CeAu2Cd (Fm-3m) was studied in DFT-r2SCAN, where its net magnetic moment μ equals 0.3 μ_B/atom.
TlCoCl<sub>3</sub> (P6<sub>3</sub>/mmc) was studied in r2SCAN+U, where its net magnetic moment μ equals 0.0 μ_B/atom.
Within DFT-r2SCAN, Sr<sub>3</sub>Fe<sub>2</sub>TiO<sub>9</sub> (P4/mmm) (remark: the magnetic order is undecided) is found to have a net magnetic moment μ of 0.5 μ_B/atom.
Within DFT-r2SCAN, CaAg (Cmcm) is found to have a net magnetic moment μ of 0.0 μ_B/atom.